Computed values

Compound & Symmetry & Functional & Directional harmonic mean hole mass ⟨1/m$_h$*⟩⁻¹ [m_e] \\
\hline
Be$_3$HgTe$_4$ & P$\bar{4}$3m & HLE17 & 0.306 \\